First-principles data

- InGaZnO4 in a low-density amorphous state at 4.75 g/cm³, In atom (bonded to 5 O at 2.07 to 2.24 Å), quenched sample no. 1, free of defects: HSE06 on r2SCAN geometries (remark: such values missed their lab check, which had only other elements; a learned potential made the glass) quadrupole coupling C_Q of ¹¹⁵In -151 MHz